DFT results

Compound & Case & Functional & Si-C WBO (bond to leaving group) & IAO-derived charge of the silicon center [e] & IAO charge on the leaving C [e] & Si-O Wiberg bond order (forming bond) \\
\hline
second transition state in the aqueous cleavage of the Si-C bond of Si(OH)F2-CH2SiH3 (a cluster model of SiC or SiCO) by F⁻ with NH4⁺ & 3 further explicit waters, etchant at 1 mol/L, its parts already together, associative path; at this point: Si-O forms, Si-C breaks and H transfer & ωB97M-V/SMD//B3LYP-D4 & 0.34 & 1.94 & -1.10 & 0.42 \\